Calculated properties

We ran DFT-r2SCAN on La4Ni2InB6 (space group R-3m) and found that its first-step mass gain due to Cu uptake is 19.6 %.
When AlTiN2 (space group P4/mmm) is calculated with DFT-r2SCAN, the first-step mass gain due to Cu uptake is 130.4 %.